Simulation summary

formula; space group; system; method; volume calculated with the PBEsol functional [Å³ per atom]; PBEsol formation energy [eV/atom]; largest atomic magnetic moment calculated with the PBEsol functional [μ_B]
Co1 Pt1 Ti1; Cmcm; compare: mixture; GGA-PBEsol; 13.26; -0.667; 0.00